Compound & Case & Method & Remark & Result \\
\hline
Pca2_1 HfO$_2$ (010) slab in vacuum (6 cation layers) & c as the polar axis, unpassivated & r2SCAN+rVV10 & not checked against measurements; the k-mesh can miss a band edge & E$_{vac}$ − E$_{CBM}$(bulk) averaged over both faces 2.84 eV \\
Pca2_1 Hf$_{0.5}$Zr$_{0.5}$O$_2$ (010) slab in vacuum (6 cation layers) & c as the polar axis, Hf and Zr alternating plane by plane, each face of the 27 Å² slab cell carrying 1 × (NH instead of O) & one-shot HSE06 on r2SCAN+rVV10 orbitals and geometries & not checked against measurements; sensitive to the arrangement of H; the k-mesh can miss a band edge & bulk-referenced EA on the higher-vacuum-level side of the slab 1.85 eV; depth of the bulk conduction band minimum below vacuum on the lower-vacuum-level side 1.82 eV \\